Simulation summary

formula, symmetry, case, method, remark, result
WSi2, "I4/mmm, no. 139", Na atom occupying a W lattice site (Na_{W}), PBEsol on r²SCAN geometries, not checked against measurements; may not be converged with the cell's size, dissolution energy of Na with elemental bulk Na and W as reference states 4.21 eV
a-Si3N4 slab terminated by NH2 (4.3 nm⁻²) and NH (4.3 nm⁻²), -, "reaction Ru(tmm)(CO)3 → RuC7H6O3(NH2)* (in which the surface's Si-N bond parts, with what it took from the surface in brackets; Ru(tmm)(CO)3 = tricarbonyl(trimethylenemethane)ruthenium), lateral cell area: 1.16 nm²", rev-vdW-DF2//r²SCAN+rVV10, r2SCAN+rVV10 missed its lab check on barriers; its edge-sharing tetrahedra may be unusually reactive; one patch of a glass that a learned potential made; the slab has a lower form, activation barrier from the adsorbed state 1.55 eV; transition-state energy referenced to the reactants at infinite separation 0.97 eV